Simulation summary

At the HSE06+SOC level, electrons in In6WO12 in R-3 shows a maximum power factor divided by relaxation time at 300 K of 2.2 ×10¹⁰ W/(m K² s), a maximum power factor divided by relaxation time at 600 K of 6.0 ×10¹⁰ W/(m K² s) and a maximum power factor divided by relaxation time at 900 K of 10 ×10¹⁰ W/(m K² s).